Simulation summary

Within MACE-MPA-0 (machine-learned potential), ZnGeP₂ (#160) is found to have a formation energy of -0.16 eV/atom. When ZnGeP2 (I-42d) is measured, the formation enthalpy is -96.7 kJ/mol. Ni2Sn2Al (P-3m1) was studied in LDA, where its density of states within about 0.4 eV of the Fermi level equals 0.481 states/eV per atom. Co₄Ag₂AlSn (#123) (1/1 superlattice) was studied in r2SCAN (remark: doubtful: it relaxed to a cell whose proportions differ from the given one's by over 8%), where its formation energy equals 0.22 eV/atom. TiCrMn (I4mm) was studied in SCAN+rVV10, where its calculated band gap equals 0.00 eV. ScRuGa (#74) was studied in PBEsol, where its density of states within about 0.4 eV of the Fermi level equals 0.736 states/eV per atom, its shear modulus (Hill average) equals 62.23 GPa, its Young's modulus (Hill average) equals 164.1 GPa, its Poisson's ratio (Hill average) equals 0.319, its longitudinal speed of sound in a polycrystal equals 5.605 km/s and its transverse speed of sound in a polycrystal equals 2.893 km/s. In₂NbVO₈ (#38) (1/1 superlattice) was studied in r2SCAN, where its hole mass (harmonic mean over directions) equals 1.671 m_e. LiMgIr4Sn4 (Pmm2) (1 + 1 superlattice) was studied in LDA (remark: doubtful: it includes the strain energy of another functional's geometry), where its formation energy equals -0.29 eV/atom. Within PET-OMat-S (machine-learned potential), Ti₂Tc₂NiPdAl₂ (#115) (1/1 superlattice) is found to have a formation energy of -0.59 eV/atom.